Mg2Ti3 (R-3m) by PBEsol+SOC → density of electronic states g(E) within roughly 0.2 eV on either side of the Fermi level 1.301 states/eV per atom, largest on-site spin moment 0.724 μ_B, maximum absolute local orbital moment 0.014 μ_B